bond-breaking step Ir(CH2CHCH2)3* → Ir(CH2CHCH2)2(CH2CHCH)* + H* on hydrogen-precovered iridium (211), 5.5 H nm⁻², 1.82 nm² cell by RPBE//rev-vdW-DF2 (remark: the barrier may be too high, as the path starts above the reactants' lowest state) -> activation barrier from the adsorbed reactant 0.53 eV, energy of the transition state less that on the clean surface, both relative to the gas 2.56 eV
decomposition of surface-bound RuOF4 to surface-bound RuOF3 and F on Ru(0001) with 13.8 coadsorbed Al atoms per nm², 1.02 nm² cell by r2SCAN+rVV10//rev-vdW-DF2 (remark: the same calculation in rev-vdW-DF2 missed its lab check on clean surfaces' barriers; an adsorbed state may be short-lived; it may split as it lands; further bonds break past the saddle) -> activation barrier from the adsorbed reactant 0.30 eV